[mBEEF] dimagnesium silicate (Mg2SiO4) [No. 227], substitutional zinc impurity at the silicon site (Zn_Si), 1 out of 8: M_tot per cell = 2 μB, highest spin moment of any atom = 0.279 μB
[r2SCAN meta-GGA] K2Li3Br5 [C2/m], neutral Br vacancy (site 3 of 3), 30-atom cell (remark: doubtful: the cell's symmetry or starting geometry may have kept it from a lower structure): M_tot per cell = 1 μB, highest spin moment of any atom = 0.012 μB
[DFT (PBEsol)] Li2CrO4 [R-3], F substituting for O (site 3 of 4), 1 in 24: M_tot per cell = 1 μB, highest spin moment of any atom = 0.704 μB
[r2SCAN meta-GGA] PdFeCl4 [No. 82], neutral vacancy on the palladium sublattice (V_Pd), 24-atom simulation cell: M_tot per cell = 18 μB, highest spin moment of any atom = 3.755 μB
[r2SCAN+rVV10] BiInMn2O6 [No. 146], substitutional cobalt impurity at the manganese site (Co_Mn) (site 1 of 2), 1 out of 8 (remark: doubtful: the run may have ended in a false, metastable or unconverged electronic or spin state): M_tot per cell = 28 μB
[r2SCAN meta-GGA] YRhF6 [No. 148], substitutional platinum impurity at the rhodium site (Pt_Rh), 1 out of 4: M_tot per cell = 1 μB, highest spin moment of any atom = 0.623 μB
[DFT (PBEsol)] Cs4TeHI [No. 107], neutral vacancy on the cesium sublattice (V_Cs) (next to 1 H), 35-atom simulation cell (remark: doubtful): M_tot per cell = 0.494 μB, highest spin moment of any atom = 0.116 μB
[optPBE-vdW] Cs3MnO3 [No. 1], substitutional barium impurity at the cesium site (Ba_Cs) (5-fold site), 1 out of 12: M_tot per cell = 1 μB, highest spin moment of any atom = 3.308 μB
[r2SCAN meta-GGA] Sc3InS6 [No. 146], substitutional antimony impurity at the sulfur site (Sb_S) (site 2 of 2), 1 out of 24: M_tot per cell = 1 μB, highest spin moment of any atom = 0.353 μB
[r2SCAN meta-GGA] delafossite silver aluminium oxide [No. 166], substitutional chromium impurity at the silver site (Cr_Ag), 14.3% Cr doping: M_tot per cell = 5 μB
[MS1] calcium metatantalate (CaTa2O6) [No. 12], neutral vacancy on the tantalum sublattice (V_Ta), 36-atom simulation cell: M_tot per cell = 1 μB, highest spin moment of any atom = 0.632 μB
[Hartree-Fock] Mg3HgTe4 [No. 215], substitutional indium impurity at the mercury site (In_Hg), 1 out of 4 (remark: doubtful): M_tot per cell = 1 μB
[DFT (PBEsol)] CdSnPSb [No. 24], substitutional iron impurity at the tin site (Fe_Sn), 1 out of 8 (remark: doubtful: the moment doesn't fit the electron count, so bands are partly filled on this k-mesh): M_tot per cell = 1.333 μB, highest spin moment of any atom = 1.089 μB
[DFT (PBEsol)] γ-cupric molybdate, substitutional nitrogen impurity at the oxygen site (N_O) (site 6 of 12), 1 out of 24: M_tot per cell = 3 μB, highest spin moment of any atom = 0.556 μB
[mTASK] Bi2MoO6 [No. 136], substitutional tin impurity at the bismuth site (Sn_Bi), 12.5% Sn doping: M_tot per cell = 1 μB, highest spin moment of any atom = 0.557 μB
[optB88-vdW] Ba3NF3 [No. 11], substitutional selenium impurity at the nitrogen site (Se_N), 1 out of 4 (remark: doubtful: the moment doesn't fit the electron count, so bands are partly filled on this k-mesh): M_tot per cell = 0.704 μB, highest spin moment of any atom = 0.143 μB
[DFT-LDA] CdGe2O5 [P-1], Cu substituting for Cd, 1 in 4: M_tot per cell = 1 μB, highest spin moment of any atom = 0.572 μB
[DFT (PBEsol)] LiCaUF8 [I-4], neutral F vacancy (2-fold site), 33-atom cell: M_tot per cell = 4 μB, highest spin moment of any atom = 1.181 μB
[DFT (PBEsol)] RbAuC2 [No. 123], neutral copper interstitial (Cu_i), 32-atom simulation cell (remark: doubtful): M_tot per cell = 0.111 μB, highest spin moment of any atom = 0.002 μB
[SCAN0] InGaAl2P4 [No. 25], substitutional ruthenium impurity at the gallium site (Ru_Ga), 1 out of 4: M_tot per cell = 1 μB, highest spin moment of any atom = 0.550 μB
[mBJ] alpha-zinc(II) sulfate, substitutional arsenic impurity at the oxygen site (As_O) (site 2 of 3), 6.25% As doping: M_tot per cell = 1 μB, highest spin moment of any atom = 0.508 μB
[r2SCAN+rVV10] Na2MnSiSe4 [No. 81], neutral vacancy on the silicon sublattice (V_Si), 32-atom simulation cell: M_tot per cell = 0.000 μB, highest spin moment of any atom = 3.885 μB
[r2SCAN meta-GGA] MgCu2SiSe4 [Pmn21], Rh substituting for Si, 1 in 4: M_tot per cell = 1 μB, highest spin moment of any atom = 0.469 μB
[HSE12s] EuPO4 [P21/c], neutral O vacancy (site 4 of 4), 24-atom cell: M_tot per cell = 26 μB, highest spin moment of any atom = 6.575 μB